compound, symmetry, method, mean net atomic charge of Cs from Bader analysis [e], mean net atomic charge of Sc from Bader analysis [e], mean net atomic charge of Br from Bader analysis [e]
Cs2ScBr5, I4mm, r2SCAN+rVV10, 0.86, 1.88, -0.72